First-principles data

amorphous indium gallium zinc oxide with an atomic ratio of In:Ga:Zn = 1:1:2, O vacancy with one H 3.1 Å away (charge 0; as H on metal; the missing O was bonded to 2 Ga and 1 Zn; the metals nearest to the vacant site are In at 1.9 Å, Zn at 2.2 Å, Ga at 2.7 Å, In at 3.0 Å and Ga at 3.1 Å)
functional: HSE06
remark: not checked against measurements; a learned potential made the glass; it may ionize in a larger cell
energy measured from the midpoint of the two neighbouring charge states' energies (never thermodynamically stable if positive): 0.40 eV

amorphous indium gallium zinc oxide with an atomic ratio of In:Ga:Zn = 1:3:6, O vacancy holding one H (charge 0; as H on metal; the missing O was bonded to 2 Ga and 2 Zn; nearest metals Ga at 1.8 Å, Ga at 2.1 Å, Zn at 2.5 Å, Zn at 2.9 Å and Zn at 2.9 Å)
functional: HSE06
remark: not checked against measurements; a learned potential made the glass
energy measured from the midpoint of the two neighbouring charge states' energies (never thermodynamically stable if positive): 1.60 eV

low-density amorphous structure of InGaZnO₄ at 5.24 grams per cubic centimetre, O vacancy holding one H (charge 0; as H on metal; the missing O was bonded to 1 In, 1 Ga and 1 Zn; nearest metals In at 1.5 Å, Ga at 1.8 Å, Zn at 2.2 Å, Zn at 3.4 Å and Zn at 3.5 Å)
functional: HSE06
remark: not checked against measurements; a learned potential made the glass
energy measured from the midpoint of the two neighbouring charge states' energies (never thermodynamically stable if positive): 0.77 eV

amorphous In-Ga-Zn oxide (In:Ga:Zn = 1:1:4), O vacancy with one H 2.3 Å away (charge 0; as H on metal; the missing O was bonded to 1 In and 3 Zn; the metals nearest to the vacant site are Zn at 1.7 Å, Zn at 1.8 Å, Zn at 1.8 Å, In at 2.3 Å and Ga at 3.6 Å)
functional: HSE06
remark: not checked against measurements; a learned potential made the glass; it may ionize in a larger cell
energy measured from the midpoint of the two neighbouring charge states' energies (never thermodynamically stable if positive): 0.59 eV

amorphous indium gallium zinc oxide with an atomic ratio of In:Ga:Zn = 5:1:6, interstitial H (charge 0; as H on metal; nearest metals Zn at 1.8 Å, Zn at 1.8 Å, Zn at 1.8 Å, In at 2.9 Å and Zn at 3.3 Å)
functional: HSE06
remark: not checked against measurements; a learned potential made the glass; the structure isn't a minimum in HSE06
energy relative to the average of the two neighboring charge states, positive if this configuration is never stable, with only the hydride counted at -1: 2.28 eV